Calculated properties

In (101)/BaSrTi2O6 (110) [perovskite (100)] interface; r2SCAN+rVV10 (remark: this method failed a lab check: work of separation); interfacial work of separation: 0.671 J/m²
F-43m AlSb(110) on R-3m KErTe2(10-14); r2SCAN+rVV10; interfacial work of separation: 0.548 J/m²; minimum interfacial distance: 2.74 Å; interfacial dipole shift: 1.10 eV
Mo2C (010)/hexagonal GaN (10-10) interface; r2SCAN+rVV10 (remark: this method failed a lab check: work of separation); interfacial work of separation: 3.08 J/m²
NaCl (100)/Rb2HgO2 (001) interface, lattice match 2; r2SCAN+rVV10; interfacial work of separation: 0.183 J/m²; minimum interfacial distance: 2.30 Å; interfacial dipole shift: 1.10 eV